| compound | case | functional | remark | V(r = 0.35 Å) [eV] | V(r = 0.4 Å) [eV] | V(r = 0.45 Å) [eV] | V(r = 0.5 Å) [eV] | V(r = 0.6 Å) [eV] | V(r = 0.7 Å) [eV] |
|---|---|---|---|---|---|---|---|---|---|
| an isolated pair of neutral Se and Tl atoms | lowest electronic state found, relative to the separate atoms | scalar-relativistic r²SCAN | not checked against measurements | 9449.4 | 6525.6 | 4609.4 | 3283.1 | 1751.4 | 1012.1 |